Calculated properties

We ran HSE06 on Sr on Zr's site next to a vacancy of O in monoclinic ZrO2 [P21/c] (charge +1, spin 1/2, on the O site with 3 Zr at a mean 2.09 Å, about C1 symmetry, nucleus: Zr with 7 O at 2.04 to 2.19 Å, 2.17 Å from the atom with the most spin) (remark: this charge is never the stable one) and found that its quadrupole coupling eQVzz/h of ⁹¹Zr is -26.0 MHz, its field-gradient asymmetry η is 0.25, its net spin on the atom (in its Voronoi cell) is -0.015 electrons, its net s spin on the atom (in its PAW sphere) is -0.003 electrons, its net p spin on the atom (in its PAW sphere) is -0.001 electrons and its net d spin on the atom (in its PAW sphere) is -0.011 electrons.